## Y2GeP [Cmcm, #63]
r2SCAN results
formation energy per atom: -1.4 eV atom⁻¹